Simulation summary

With r2SCAN-D4//ωB97X-D3(BJ), we obtain for gaseous IrCp(py) (name: (cyclopentadienyl)(pyridine)iridium) (remark: not checked against measurements; the ion is at best metastable) a vertical detachment energy (VDE) of the structurally rearranged anion of 1.47 eV.

Calculations on gaseous MoOCl(NEtMe) (name: chloro(ethylmethylamido)oxomolybdenum) with B2GP-PLYP-D3(BJ)//ωB97X-D3(BJ) (remark: not checked against measurements) yield a vertical photodetachment energy of the anion of 1.31 eV.

With r2SCAN-D4//ωB97X-D3(BJ), we obtain for gaseous Ta(O)H(OiPr)2 (name: hydridodiisopropoxooxotantalum) (remark: not checked against measurements; the ion is at best metastable) a vertical photodetachment energy of the anion of 0.85 eV.

Calculations on gaseous ReS (name: rhenium monosulfide) with ωB97M-V//ωB97X-D3(BJ) (remark: not checked against measurements; includes a large, rough spin-orbit shift) yield a vertical photodetachment energy of the anion of 2.31 eV.

Calculations on gaseous TaMe2 (name: dimethyltantalum) with CCSD(T)//ωB97X-D3(BJ) (remark: not checked against measurements; a ground state's spin is unsure) yield a vertical photodetachment energy of the anion of 0.74 eV.

With CCSD(T)//ωB97X-D3(BJ), we obtain for gaseous GaH(NH3) (name: amminehydridogallium) (remark: not checked against measurements; the ion is at best metastable) a VDE (fragmented anion, loosely held together) of 0.28 eV.

With B2GP-PLYP-D3(BJ)//ωB97X-D3(BJ), we obtain for gaseous PdCpF (name: (cyclopentadienyl)fluoropalladium) (remark: not checked against measurements) a vertical photodetachment energy of the anion of 2.65 eV.

Calculations on gaseous ReI5 (name: rhenium pentaiodide) with r2SCAN-D4//ωB97X-D3(BJ) (remark: not checked against measurements; includes a large, rough spin-orbit shift; probably a little low, as the bonds to iodine come out too short) yield a vertical photodetachment energy of the anion of 3.69 eV.

With CCSD(T)//ωB97X-D3(BJ), we obtain for gaseous CF3CF=CH2 (name: 2,3,3,3-tetrafluoropropene) (remark: not checked against measurements; the ion is at best metastable) a vertical photodetachment energy of the anion of 0.38 eV.

Calculations on gaseous GeH2MeCl (name: chloro(methyl)germane) with ωB97M-V//ωB97X-D3(BJ) (remark: not checked against measurements; the ion is at best metastable) yield a vertical photodetachment energy of the anion of 2.12 eV.

With CCSD(T)//ωB97X-D3(BJ), we obtain for gaseous C2HF (name: fluoroacetylene) (remark: not checked against measurements; the ion is at best metastable) a vertical photodetachment energy of the anion of 1.02 eV.

With r2SCAN-D4//ωB97X-D3(BJ), we obtain for gaseous MoCpH(CO)2 (name: dicarbonyl(cyclopentadienyl)hydridomolybdenum) (remark: not checked against measurements) a vertical photodetachment energy of the anion of 2.34 eV.

With r2SCAN-D4//ωB97X-D3(BJ), we obtain for gaseous SiI(NMe2)3 (name: tris(dimethylamino)iodosilane) (remark: not checked against measurements; the ion is at best metastable) a vertical photodetachment energy of the anion of 1.74 eV.

Calculations on gaseous AlH3(PMe3) (name: trihydrido(trimethylphosphine)aluminium) with CCSD(T)//ωB97X-D3(BJ) (remark: not checked against measurements; the ion is at best metastable) yield a VDE (fragmented anion, loosely held together) of 1.23 eV.

With r2SCAN-D4//ωB97X-D3(BJ), we obtain for gaseous PtBr4 (name: platinum tetrabromide) (remark: not checked against measurements) a vertical photodetachment energy of the anion of 4.41 eV.

With CCSD(T)//ωB97X-D3(BJ), we obtain for gaseous HfF2(NH3) (name: amminedifluorohafnium) (remark: not checked against measurements; spin-contaminated) a VDE (fragmented anion, loosely held together) of 1.36 eV.

With B2GP-PLYP-D3(BJ)//ωB97X-D3(BJ), we obtain for gaseous Ru(NH2)2 (name: diamidoruthenium) (remark: not checked against measurements; a structure keeps a stray imaginary mode) a vertical photodetachment energy of the anion of 1.24 eV.

Calculations on gaseous nBu (name: butyl radical) with B2GP-PLYP-D3(BJ)//ωB97X-D3(BJ) (remark: not checked against measurements; the ion is at best metastable) yield a vertical photodetachment energy of the anion of 0.34 eV.

With ωB97M-V//ωB97X-D3(BJ), we obtain for gaseous ZrMe (name: methylzirconium) (remark: not checked against measurements) a vertical photodetachment energy of the anion of 0.69 eV.

Calculations on gaseous nPr (name: propyl radical) with r2SCAN-D4//ωB97X-D3(BJ) (remark: not checked against measurements; the ion is at best metastable) yield a vertical photodetachment energy of the anion of 0.13 eV.

With B2GP-PLYP-D3(BJ)//ωB97X-D3(BJ), we obtain for gaseous Ni(O)H (name: hydridooxonickel) (remark: not checked against measurements) a vertical photodetachment energy of the anion of 2.99 eV.

With CCSD(T)//ωB97X-D3(BJ), we obtain for gaseous ZrCl(NH2)3 (name: triamidochlorozirconium) (remark: not checked against measurements; the ion is at best metastable) a vertical photodetachment energy of the anion of 0.95 eV.

With B2GP-PLYP-D3(BJ)//ωB97X-D3(BJ), we obtain for gaseous GaCl(NMe3) (name: chloro(trimethylamine)gallium) (remark: not checked against measurements; more diffuse functions might bind the anion more; the ion is at best metastable) a vertical photodetachment energy of the anion of 0.01 eV.

With B2GP-PLYP-D3(BJ)//ωB97X-D3(BJ), we obtain for gaseous RhF2(NH2) (name: amidodifluororhodium) (remark: not checked against measurements) a vertical photodetachment energy of the anion of 3.30 eV.

With r2SCAN-D4//ωB97X-D3(BJ), we obtain for gaseous LuI (name: lutetium monoiodide) (remark: not checked against measurements; includes a large, rough spin-orbit shift; more diffuse functions might bind the anion more; probably a little low, as the bonds to iodine come out too short) a vertical photodetachment energy of the anion of 0.68 eV.

Calculations on gaseous Co(OMe) (name: methoxocobalt) with ωB97M-V//ωB97X-D3(BJ) (remark: not checked against measurements; spin-contaminated) yield a vertical photodetachment energy of the anion of 1.25 eV.

Calculations on gaseous NiI (name: nickel monoiodide) with PBE0-D3(BJ)//ωB97X-D3(BJ) (remark: not checked against measurements; the double hybrid and the other functionals disagree; a ground state's spin is unsure; probably a little low, as the bonds to iodine come out too short) yield a vertical photodetachment energy of the anion of 1.55 eV.

With r2SCAN-D4//ωB97X-D3(BJ), we obtain for gaseous SiF3(NH2) (name: aminotrifluorosilane) (remark: not checked against measurements; the ion is at best metastable) a vertical photodetachment energy of the anion of 1.74 eV.

Calculations on gaseous TaMe4 (name: tetramethyltantalum) with B2GP-PLYP-D3(BJ)//ωB97X-D3(BJ) (remark: not checked against measurements) yield a vertical photodetachment energy of the anion of 0.39 eV.

Calculations on gaseous Ge2H4 (name: digermene) with CCSD(T)//ωB97X-D3(BJ) (remark: not checked against measurements; spin-contaminated) yield a vertical photodetachment energy of the anion of 1.84 eV.

Calculations on gaseous iPr (name: isopropyl radical) with B2GP-PLYP-D3(BJ)//ωB97X-D3(BJ) (remark: not checked against measurements; more diffuse functions might bind the anion more; the ion is at best metastable) yield a vertical photodetachment energy of the anion of 0.09 eV.

With r2SCAN-D4//ωB97X-D3(BJ), we obtain for gaseous FeCl2(CO)3 (name: tricarbonyldichloroiron) (remark: not checked against measurements) a vertical photodetachment energy of the anion of 3.61 eV.